Simulation summary

With r2SCAN+rVV10, we obtain for Sr₂CdAs₂(001) in Cmc2₁ (remark: may be polar) a γ_surf of 0.9 J/m2.
With DFT-r2SCAN, we obtain for Gd₃Rh₂Tl₃(112̄1) in P6̄2m a γ_surf of 0.9 J/m2.
Calculations on ScSb₁₅Br₄₈(131̄) in Cm with r2SCAN+rVV10 (remark: perhaps lowered by a distortion) yield a γ_surf of 0.2 J/m2.
Calculations on CdIn₂GeAs₄(102) in I4̄2m with r2SCAN+rVV10 yield a γ_surf of 0.7 J/m2.
Calculations on Al₁₂Si(100) in Im3̄ with DFT-r2SCAN yield a γ_surf of 0.9 J/m2.
Calculations on Ti₂Ge(001) in I4/mcm with DFT-r2SCAN yield a γ_surf of 2.1 J/m2.
Calculations on AgInSnSe₄(110) in I4̄ with r2SCAN+rVV10 yield a γ_surf of 0.6 J/m2.
Calculations on the (101) surface of Ag2HgSe2 in P21/c with r2SCAN+rVV10 yield a γ_surf of 0.5 J/m2.
Calculations on Ca₃Ni₄Mn(SO₄)₈(100) in C2/m with r2SCAN+U yield a γ_surf of 0.6 J/m2.
Calculations on AgGe₃₂Si₃₁(221) in P4̄3m with DFT-r2SCAN yield a γ_surf of 1.4 J/m2.
With DFT-r2SCAN, we obtain for CuInSnSe₄(103) in I4̄ (remark: may be polar) a γ_surf of 0.5 J/m2.
Calculations on LaMg₈Al₄(100) in I4/mmm with DFT-r2SCAN yield a γ_surf of 0.8 J/m2.